Simulation summary

formula, symmetry, functional, formation enthalpy [eV atom⁻¹], experiment
Cu2MgSiTe4, I-4, r2SCAN+rVV10, -0.30, -
PdTi4Zn, P4/mmm, r2SCAN+rVV10, -0.32, -
La3Ru2Sn3, Cmcm, r2SCAN, -0.59, -
HfN48Sc15W16, P1, r2SCAN, -1.10, -
Ga3N20NiO56, P1, r2SCAN+rVV10, -0.43, -
AgTe2Y, P3m1, r2SCAN+rVV10, -1.05, -
AlBGa6La2, P-3m1, r2SCAN, -0.23, -
CoLi2O4Sn, P2/m, HSE06, -1.79, -
monoclinic Cu2GeS3, -, r2SCAN, -0.41, "formation enthalpy = -213.7 kJ/mol (298 K, EMF)"
AsGe2La6Te3, C2/m, r2SCAN+rVV10, -1.65, -
Ge2V, P6222, r2SCAN, -0.13, -
F6MgRb2Zn, P4/mmm, r2SCAN, -3.18, -
Bi2CaZn, I4/mmm, r2SCAN+rVV10, -0.46, -
GeH2K2S4Zn, P-1, r2SCAN, -0.84, -
GeSiTe3, P-31m, HSE06, -0.07, -
tetragonal GeMn3, -, r2SCAN, -0.16, -